- tetragonal BaTiO3 in P4mm, tetragonal perovskite structure, in shear on (010) along [100], other stresses relaxed: RPBE (remark: in r2SCAN the structure is unstable, or nearly so, even before it's strained) shear component of the Cauchy stress at an imposed shear strain of 1.4% 1.46 GPa, shear component of the Cauchy stress at an imposed shear strain of 3.5% 3.66 GPa, shear component of the Cauchy stress at an imposed shear strain of 7% 7.24 GPa, shear component of the Cauchy stress at an imposed shear strain of 8.8% 8.92 GPa, shear component of the Cauchy stress at an imposed shear strain of 10.5% 10.4 GPa, shear component of the Cauchy stress at an imposed shear strain of 14% 12.5 GPa
- GaN in P63mc, ordered substitutional alloy with Al occupying 1/6 of the Ga sites, wurtzite structure, neutral Ga5AlN6 cell of symmetry P31m, in shear on (10-10) along [-12-10], other stresses relaxed: RPBE shear component of the Cauchy stress at an imposed shear strain of 21% 17.3 GPa, shear component of the Cauchy stress at an imposed shear strain of 24.5% 18.5 GPa, shear component of the Cauchy stress at an imposed shear strain of 28% 18.8 GPa, shear component of the Cauchy stress at an imposed shear strain of 31.5% 18.4 GPa
- hexagonal AlN in P63mc, wurtzite structure, in shear on (10-10) along [0001], other stresses relaxed: RPBE (remark: past the first instability in r2SCAN) shear component of the Cauchy stress at an imposed shear strain of 28% 26.3 GPa, shear component of the Cauchy stress at an imposed shear strain of 30.6% 27.0 GPa, shear component of the Cauchy stress at an imposed shear strain of 31.5% 27.2 GPa, shear component of the Cauchy stress at an imposed shear strain of 33.2% 26.2 GPa
- GaAs in F-43m, ordered substitutional alloy with C occupying 1/8 of the Ga sites, neutral Ga7CAs8 cell of symmetry F-43m, in shear on (111) along [11-2], other stresses relaxed: RPBE shear component of the Cauchy stress at an imposed shear strain of 21% 4.14 GPa, shear component of the Cauchy stress at an imposed shear strain of 24.5% 4.29 GPa, shear component of the Cauchy stress at an imposed shear strain of 28% 4.29 GPa, shear component of the Cauchy stress at an imposed shear strain of 29.8% 4.24 GPa, shear component of the Cauchy stress at an imposed shear strain of 31.5% 4.10 GPa
- Ir in Fm-3m, in shear on (111) along [11-2], other stresses relaxed: RPBE shear component of the Cauchy stress at an imposed shear strain of 1.4% 2.61 GPa, shear component of the Cauchy stress at an imposed shear strain of 3.5% 6.38 GPa, shear component of the Cauchy stress at an imposed shear strain of 7% 11.9 GPa, shear component of the Cauchy stress at an imposed shear strain of 10.5% 15.9 GPa
- Nb in Im-3m, in shear on (110) along [1-11], other stresses relaxed: RPBE shear component of the Cauchy stress at an imposed shear strain of 21% 6.64 GPa, shear component of the Cauchy stress at an imposed shear strain of 22.8% 6.57 GPa, shear component of the Cauchy stress at an imposed shear strain of 24.5% 6.15 GPa
- cubic HfN in Fm-3m, in shear on (001) along [110], other stresses relaxed: DFT-PBEsol shear component of the Cauchy stress at an imposed shear strain of 1.4% 1.79 GPa, shear component of the Cauchy stress at an imposed shear strain of 3.5% 4.50 GPa, shear component of the Cauchy stress at an imposed shear strain of 7% 9.03 GPa, shear component of the Cauchy stress at an imposed shear strain of 10.5% 13.8 GPa, shear component of the Cauchy stress at an imposed shear strain of 14% 18.5 GPa, shear component of the Cauchy stress at an imposed shear strain of 17.5% 22.9 GPa
- C in Fd-3m, ordered substitutional alloy with N occupying 1/16 of the C sites, neutral C15N cell of symmetry R3m, in shear on (111) along [11-2], other stresses relaxed: DFT-PBEsol (remark: may be of another magnetic state; the cell distorts with no load, and only one orientation of that was followed) shear component of the Cauchy stress at an imposed shear strain of 1.4% 5.59 GPa, shear component of the Cauchy stress at an imposed shear strain of 3.5% 13.6 GPa, shear component of the Cauchy stress at an imposed shear strain of 5.2% 19.7 GPa, shear component of the Cauchy stress at an imposed shear strain of 6.1% 22.5 GPa, shear component of the Cauchy stress at an imposed shear strain of 7% 25.2 GPa, shear component of the Cauchy stress at an imposed shear strain of 7.9% 27.4 GPa
- cubic Cu in Fm-3m, under a constant hydrostatic tension of 2 GPa, in shear on (111) along [11-2], other stresses relaxed, stress and strain counted from the hydrostatic state: RPBE shear component of the Cauchy stress at an imposed shear strain of 1.4% 0.39 GPa, shear component of the Cauchy stress at an imposed shear strain of 3.5% 0.88 GPa, shear component of the Cauchy stress at an imposed shear strain of 7% 1.49 GPa, shear component of the Cauchy stress at an imposed shear strain of 10.5% 1.80 GPa, shear component of the Cauchy stress at an imposed shear strain of 12.2% 1.87 GPa, shear component of the Cauchy stress at an imposed shear strain of 14% 1.89 GPa
- cubic RuAl in Pm-3m, in shear on (123) along [11-1], other stresses relaxed: DFT-r2SCAN (remark: run without spin, though a magnetic state lies lower at the highest stress; past the first instability in r2SCAN) shear component of the Cauchy stress at an imposed shear strain of 21% 19.7 GPa, shear component of the Cauchy stress at an imposed shear strain of 24.5% 20.7 GPa, shear component of the Cauchy stress at an imposed shear strain of 26% 20.9 GPa, shear component of the Cauchy stress at an imposed shear strain of 28% 20.6 GPa, shear component of the Cauchy stress at an imposed shear strain of 31.5% 19.6 GPa
- hexagonal TaN in P-6m2, WC-type structure, in shear on (0001) along [1-100], other stresses relaxed: DFT-PBEsol shear component of the Cauchy stress at an imposed shear strain of 15.4% 28.6 GPa, shear component of the Cauchy stress at an imposed shear strain of 17.5% 27.7 GPa, shear component of the Cauchy stress at an imposed shear strain of 21% 24.7 GPa
- Si in Fd-3m, under a constant hydrostatic pressure of 8 GPa, in shear on (111) along [11-2], other stresses relaxed, stress and strain counted from the hydrostatic state: DFT-r2SCAN shear component of the Cauchy stress at an imposed shear strain of 21% 7.43 GPa, shear component of the Cauchy stress at an imposed shear strain of 24.5% 7.67 GPa, shear component of the Cauchy stress at an imposed shear strain of 28% 7.89 GPa, shear component of the Cauchy stress at an imposed shear strain of 31.5% 7.79 GPa, shear component of the Cauchy stress at an imposed shear strain of 35% 7.69 GPa